## amorphous In-Ga-Zn oxide (In:Ga:Zn = 3:1:1), O atom (bonded to 4 In; 2.59 Å from the defect) at an O vacancy holding two H (charge 0; as two H on metals; the missing O was bonded to 3 In and 1 Zn; nearest metals In at 2.1 Å, In at 2.1 Å, Zn at 2.3 Å, In at 2.5 Å and Zn at 2.9 Å)
HSE06 on r²SCAN geometries results
remark: such values missed their lab check; a learned potential made the glass
¹⁷O NMR quadrupolar coupling parameter C_Q: 2.21 MHz